third transition state in the aqueous cleavage of the Ge-Ge bond of GeH(GeH3)(OH)-GeH3 (a cluster model of germanium) by water (helped by NH3), 3 further explicit waters, etchant at 1 mol/L, associative path; at this point: H transfer
functional: B3LYP-D4/C-PCM
Ge-Ge distance (bond to the leaving group): 4.192 Å
magnitude of the imaginary frequency: 1398 cm-1